Calculations on the aqueous half-reaction [WO3F(OH)]²⁻ + H2O + H⁺ + e⁻ ⇌ [WOF(OH)4]²⁻ with PBE0-D3(BJ)/SMD//B3LYP-D4 with no outer waters (remark: the same calculation in ωB97M-V/SMD missed its lab check; the method's mean absolute error on like measurements is 0.38 V) yield a standard reduction potential vs SHE of -0.81 V.
Calculations on the etch step (*O)3SiF + HF(g) + HF(g) → (*O)2SiF2 + *OH + HF(g) (HF breaking the Si-O back bond, with a second HF as the proton's relay) on amorphous SiO2 with 4.1 OH per nm² (at a site where one Si atom starts bonded to F at 1.59, O at 1.60, O at 1.62, O at 1.63 Å, 1.45 nm² cell) with r2SCAN+rVV10 (remark: one patch of a glass that a learned potential made; one site of one small amorphous model; the reference surface relaxed to a lower form; the surface is metastable, as it has a lower form) yield a zero-point correction to the activation barrier (from the adsorbed state) of -0.10 eV, a zero-point correction to the transition-state energy (relative to the separated reactants) of 0.06 eV, a zero-point correction to the co-adsorption energy of both molecules before reaction of 0.16 eV and a zero-point correction to the reaction energy (from the separated reactants to the separated products) of 0.10 eV.
With DFT-HSE06, we obtain for interstitial O near the interfaces of SiO₂ on 4H-SiC(0001) and (000-1) (0.3 Å into the 4H-SiC from interface 1, the Si face, (0001), of 4H-SiC against SiO2, bonded to 1 C + 1 Si at charge 0, bonded to 2 Si at charge -2, Fermi level at the VBM of 4H-SiC, against O2 molecules) (remark: one site in one model; its rebonding leaves an atom further out short of a bond; not checked against measurements) a formation energy (charge -1) of 2.65 eV.
With DFT-HSE06, we obtain for Ga on Si's site next to Ga on Si's site in 4H-SiC (P63mc) (4H polytype, charge -1, spin 1/2, on the hexagonal site of Si and the hexagonal site of Si, about Cs symmetry, nucleus: Si with 4 C at 1.83 to 1.89 Å, 1.83 Å from the atom with the most spin) (remark: the isotropic part lacks core polarization) a principal ²⁹Si hyperfine value (smallest in size) of 19.4 MHz, a principal ²⁹Si hyperfine value (middle in size) of 20.0 MHz and a principal ²⁹Si hyperfine value (largest in size) of 20.1 MHz.
With r2SCAN+rVV10, we obtain for the reaction Hf-O + HBr → Hf-Br + H-O of one molecule with one Hf-O bond in non-crystalline Hf₂Si₂O₅N₂ (reacting bond 2.24 Å, picked for a low product, attacked Hf CN(O) = 6, leaving O CN = 1 Si + 2 Hf, angles to the bond 98°/142°) (remark: a learned potential made the glass; other bonds change too; the molecule splits at another bond first) a zero-point correction to the reaction energy (from the free gas and the empty glass) of 0.12 eV.
Calculations on the S-containing Σ7 (0001) CSL twist boundary in hcp Ru (segregant areal density 0.75 nm^-2) with DFT-PBEsol (remark: the same calculation in r2SCAN missed its lab check) yield a segregation energy from its most stable site in bulk Ru (negative if bound) (most stable site) of -1.46 eV.
With r2SCAN with a full core hole, we obtain for an O atom (neighbours Ga at 1.88 Å (which has 4 O), Ga at 1.91 Å (4 O), In at 2.14 Å (5 O)) in amorphous oxide of In and Ga in the atomic ratio 1:5 (pristine structure from quench run 8, 1 eV line broadening, absolute energy scale set by the measured peak of ZnO) (remark: such values missed their lab check; a learned potential made the glass) an onset of the O K-edge absorption (where the cross-section reaches 0.25 Mb) of 532.61 eV, a centroid of the O K-edge absorption (over 528 to 548 eV) of 538.39 eV, a peak energy of the O K-edge absorption (1st of 2 peaks) of 534.3 eV and a peak energy of the O K-edge absorption (2nd of 2 peaks) of 538.0 eV.
Calculations on oxygen vacancy (V_O) in amorphous indium gallium magnesium oxide with In:Ga:Mg = 1:1:1 (24 sampled electron trap sites, E_F at the CBM) with DFT-r2SCAN (remark: a learned potential made the glass; not checked against measurements) yield a share of sites whose stable charge is 0 of 62 % and a share of sites whose stable charge is +2 of 38 %.
With DFT-r2SCAN, we obtain for a Ga atom (neighbours O at 1.81, 1.84 and 1.92 Å; H at 1.63 Å; nearest metal Zn at 2.95 Å; 1.63 Å from the defect) at an O vacancy with one H 4.1 Å away (charge +1; as H on metal; the missing O was bonded to 2 Ga and 1 Zn; the metals nearest to the vacant site are Zn at 2.0 Å, Ga at 2.5 Å, Ga at 3.3 Å, In at 3.6 Å and In at 3.7 Å) in a-InGaZnO₄ at a low density of 4.75 g/cm³ (remark: such values missed their lab check; a learned potential made the glass; includes a lasting rearrangement of the glass) a quadrupole coupling C_Q of ⁷¹Ga of -19.5 MHz and a field-gradient asymmetry η of 0.80.
With HSE06 on r2SCAN geometries, we obtain for an O atom (bonded to 1 In, 1 Ga and 2 Zn; to 1 Ga and 2 Zn without the defect; 3.84 Å from the defect) at interstitial H (charge +1; as a hydroxyl; nearest metals Ga at 2.4 Å, Zn at 2.4 Å, Zn at 2.6 Å, In at 2.6 Å and In at 2.7 Å) in amorphous 3:2:1 indium-gallium-zinc oxide (remark: such values missed their lab check; a learned potential made the glass) a quadrupole coupling C_Q of ¹⁷O of -4.04 MHz.
With HSE06 ΔSCF, we obtain for a Ga atom (bonded to 3 N at 1.97 to 2.07 Å and 1 Ga at 2.76 Å; 1.8 Å from the defect's centre; 4.1 Å into the GaN from the interface at the N face (000-1) of GaN) at an N vacancy (charge -1; 3.3 Å into the GaN from the interface at the N face (000-1) of GaN) in a stack of Si₃N₄ on polar GaN surfaces (remark: atoms' shifts narrowly missed their lab check; one small model of the interface) a core-level Ga 2p binding-energy shift (relative to the same atom without the defect) of -0.73 eV.
With DFT-r2SCAN, we obtain for non-polar orthorhombic (Pbcn) Hf0.5Zr0.5O2 with Y on 3.12% of the cation sites and H on 1.56% of the anion sites (stress-free, one quasi-random Zr16Hf15YO63H cell) (remark: not checked against measurements) an energy relative to the polar Pca21 phase of 56.5 meV per formula unit.